Calculated properties

Compound, Space group, Method, Volume per atom [Å3/atom]
Al₄HgCu, "P4/mmm, tetragonal", r2SCAN, 17.7
YIr2Sn, I4/mmm, r2SCAN+rVV10, 18.0
Li₃Sr, "Pm3̄m, cubic", LDA, 29.1
Y₆Sb₃Te₂Se, "C2/m, monoclinic", PBEsol, 27.5
InZn₃, "I4/mmm, tetragonal", PBEsol, 16.9
TaMg₂N₃, "Cmc2₁, orthorhombic", PET-MAD-S 1.6 (machine-learned potential), 13.2
InMg₃N₃, "P4/mmm, tetragonal", SevenNet-0 (machine-learned potential), 12.8
Hf4GaP, I422, r2SCAN+D3(BJ), 18.3